First-principles data

S substituting for Co at the Σ11 (113)[11̄0] symmetric tilt grain boundary in fluorite CoSi₂, 1.07 at/nm² of solute / RPBE (remark: not checked against measurements) / segregation energy from the same sort of site in bulk CoSi₂ (negative if bound) at the most stable site -0.72 eV